First-principles data

ωB97M-V//ωB97X-D3(BJ) run on Cl⁻ production by DEA to gas-phase TaClBr4 with TaBr4 as the neutral fragment (remark: not checked against measurements) finished: E_th (thermochemical, 0 K) = -0.19 eV